[BEEF-vdW] ZrNi2Si (P63/mmc, hexagonal), (10-10) slab, 3.4 Å slab (remark: doubtful: it includes the strain energy of another functional's geometry): surface energy σ = 2.46 J m⁻²
[PBEsol] Cd2SeTe (I-42d): directionally averaged hole effective mass (harmonic mean) = 0.146 m_e, GH = 14.68 GPa, E_VRH = 39.85 GPa, elastic constant C11 = 58.18 GPa, elastic constant C12 = 40.76 GPa, elastic constant C13 = 40.99 GPa
[HSEsol] FeCo3Pd2 (P3m1), (11-20) surface, 6.5 Å film (remark: doubtful: it includes the strain energy of another functional's geometry): surface energy σ = 1.84 J m⁻²
[PBEsol+D3(BJ)] ordered Mg0.2Cd0.8S0.6Te0.2Se0.2 (Pm, monoclinic) (remark: doubtful: it includes the strain energy of another functional's geometry): formation energy referenced to the R3m phases of MgCd4S3Se2 and MgCd4S3Te2 = 0.318 meV/atom
[OFR2] Pt2Ge (P31m), Au substituting for Pt (11-fold site), 1 in 18 (remark: doubtful: it includes the strain energy of another functional's geometry): substitution energy E_sub = 0.40 eV
[r2SCAN] Sc6IrO12 (R-3, rhombohedral), neutral vacancy on the Sc sublattice (VSc), 38-atom simulation cell, with respect to the elemental phases (remark: doubtful): E_f = 13.39 eV
[SevenNet-l3i5 (machine-learned potential)] Fe2CoAl4 (I4/mmm, tetragonal), neutral Al interstitial (Al_i), 28-atom simulation cell, with respect to the elemental phases: E_f = -0.21 eV
[r2SCAN] AuSn4, thin (001)-oriented layer, thickness of about 10 Å, with substitution of the outermost Sn by Ag: DOS within ~0.2 eV of EF = 0.434 states/eV per atom
[M11] ordered Ga0.4Al0.6P (I-4m2, tetragonal), neutral Ga on the Al site (GaAl) (site 2 of 2), cell size N_atoms = 50: theoretical maximum bandgap in the neighbourhood of the Fermi energy = 6.997 eV, theoretical energy of the lowest unoccupied state relative to the highest occupied state = 6.997 eV
[r2SCAN] LuCuCoP2 (I-4m2, tetragonal), (100) slab, 3.8 Å slab: theoretical bandgap energy = 0.00 eV
[HISS] Sc2NiIn2Sn4 (Cmmm, orthorhombic): theoretical bandgap energy = 0.00 eV
[HSE06] ordered CuIn0.5Al0.5Se2 (I-42m, tetragonal), (100) slab, 14.2 Å slab: electron affinity (EA) = 3.97 eV
[PBEsol] Ag2Al5 (I4/mmm, tetragonal), neutral interstitial N atom (N_i), cell size N_atoms = 35: DOS within ~0.4 eV of EF = 0.349 states/eV per atom
[PBEsol] Zr8Au (I4/mmm), (100) surface, 14.3 Å film: E_vac − EF = 3.45 eV
[PBEsol] PtNi2Ag3O6 (C2/m), (010) surface, 9.0 Å film: net magnetic moment μ = 0.25 μB/atom
[r2SCAN] ordered Sn0.1875Ge0.0625Si0.75 (Cm, monoclinic): unit cell dimension a = 13.27 Å, unit-cell edge length b = 3.984 Å, c = 13.91 Å
[GW (G₀W₀@PBE)] Y2Se3 (C2/c, monoclinic): theoretical bandgap energy = 2.22 eV
[LDA] Mg6CuGa (Amm2), Li substituting for Mg (site 2 of 4), 1 in 24: DOS within ~0.4 eV of EF = 0.329 states/eV per atom
[HSE06] CsGaBr4 (Pnma, orthorhombic), (100) slab, 12.2 Å slab: theoretical smallest valence-to-conduction band gap at the same k-point = 4.878 eV
[r2SCAN] Ta4Mo5 (I4/mmm), Zr substituting for Ta, 1 in 12: unit cell dimension a = 9.686 Å, c = 3.206 Å, avg. dopant–NN distance (14 neighbors) = 3.017 Å, relative variation of the volume per atom = 0.674 %
[TASK] Sr8Ca (I4/mmm): DOS within ~0.2 eV of EF = 0.994 states/eV per atom
[HSE06] AmCl3 (P63/m), neutral Am vacancy, 24-atom cell, Cl-rich (remark: doubtful: it includes the strain energy of another functional's geometry): E_f = 4.09 eV
[vdW-DF3-opt2] Ge9C (R3m, rhombohedral), (11-20) slab, 7.8 Å slab: DOS within ~0.2 eV of EF = 0.251 states/eV per atom
[HSE06] Gd2V2O7 (P-1), neutral V vacancy (4-fold site), 44-atom cell (remark: not the ground state; doubtful): theoretical maximum bandgap in the neighbourhood of the Fermi energy = 2.109 eV
[PET-MAD-S 1.6 (machine-learned potential)] Cu2ZnGeTeSe3 (Cm, monoclinic): ΔEf = -0.38 eV per atom
[r2SCAN] HfTi5NbN7 (Imm2): unit cell dimension a = 3.036 Å, unit-cell edge length b = 4.317 Å, c = 21.38 Å
[HSEsol] Al2CO (I-42d), (110) surface, 6.2 Å film: electron affinity (EA) = 3.65 eV
[HSE06] Ca5Au2Sn (Fmmm, orthorhombic), substitutional Zn on the Au site (ZnAu), 1 of 8 replaced: DOS within ~0.4 eV of EF = 0.463 states/eV per atom
[PBEsol] Ag3Cu (P-6m2, hexagonal), (11-20) slab, 8.4 Å slab: DOS within ~0.2 eV of EF = 0.286 states/eV per atom
[HSE06] Ir3Rh (Pm-3m, cubic), (111) slab, 8.8 Å slab: E_vac − EF = 5.47 eV
[PBEsol] HfFeRhAl (F-43m), (110) surface, 10.8 Å film: DOS within ~0.2 eV of EF = 0.622 states/eV per atom, spin polarisation near the Fermi level = -32.68 %, largest local spin magnetic moment μ_spin = 1.575 μB
[HSE06] MgAg6Bi (P-6m2), neutral Ag vacancy (site 1 of 2), 24-atom cell, from the pure elements (remark: doubtful: it includes the strain energy of another functional's geometry): E_f = 0.46 eV